Within r2SCAN+rVV10, NaSbSe2 (No. 15) is found to have a theoretical Kane energy EP of the lowest direct interband transition of 0.00 eV.